First-principles data

At the PET-MAD-S 1.6 (machine-learned potential) level, NbTiHfGe (P4mm, no. 99) shows a C44 of 60.03 GPa, a Poisson's ratio (Voigt–Reuss–Hill average) of 0.350, a longitudinal wave velocity of the polycrystalline aggregate of 4.368 km/s, a vt (polycrystal) of 2.100 km/s and a ΘD (elastic) of 269.3 K. At the MACE-MPA-0 (machine-learned potential) level, Mn3CrS6 (R-3, no. 148) shows a C44 of 38.15 GPa, a Poisson's ratio (Voigt–Reuss–Hill average) of 0.057, a longitudinal wave velocity of the polycrystalline aggregate of 4.268 km/s, a vt (polycrystal) of 2.925 km/s and a ΘD (elastic) of 368.5 K. At the PET-OMat-S (machine-learned potential) level, CrNa3I6 (P-31c, no. 163) shows a C44 of 4.93 GPa, a Poisson's ratio (Voigt–Reuss–Hill average) of 0.329, a longitudinal wave velocity of the polycrystalline aggregate of 2.197 km/s, a vt (polycrystal) of 1.110 km/s and a ΘD (elastic) of 110.3 K. According to MACE-MPA-0 (machine-learned potential), RhScBaO6 (P312, no. 149) has a C44 of 21.79 GPa, a Poisson's ratio (Voigt–Reuss–Hill average) of 0.376, a longitudinal wave velocity of the polycrystalline aggregate of 4.574 km/s, a vt (polycrystal) of 2.040 km/s and a ΘD (elastic) of 270.4 K. According to MACE-MPA-0 (machine-learned potential), NiPdMn2Sb2 (R3m, no. 160) has a C44 of 35.76 GPa, a Poisson's ratio (Voigt–Reuss–Hill average) of 0.333, a longitudinal wave velocity of the polycrystalline aggregate of 4.359 km/s, a vt (polycrystal) of 2.180 km/s and a ΘD (elastic) of 274.1 K. At the PET-MAD-S 1.6 (machine-learned potential) level, Pt6TiIn (P4/mmm, no. 123) shows a C44 of 83.55 GPa, a Poisson's ratio (Voigt–Reuss–Hill average) of 0.310, a longitudinal wave velocity of the polycrystalline aggregate of 4.006 km/s, a vt (polycrystal) of 2.100 km/s and a ΘD (elastic) of 279.5 K. According to PET-OMAD-S (machine-learned potential), In4Al2P3As3 (P3m1) (on the lattice of In4Ga2P3As3) has a C44 of 25.47 GPa, a Poisson's ratio (Voigt–Reuss–Hill average) of 0.298, a longitudinal wave velocity of the polycrystalline aggregate of 4.726 km/s, a vt (polycrystal) of 2.535 km/s and a ΘD (elastic) of 288.2 K. According to PET-OMat-S (machine-learned potential), CdFe6Si (R-3m, no. 166) has a C44 of 44.13 GPa, a Poisson's ratio (Voigt–Reuss–Hill average) of 0.179, a longitudinal wave velocity of the polycrystalline aggregate of 3.656 km/s, a vt (polycrystal) of 2.287 km/s and a ΘD (elastic) of 325.1 K.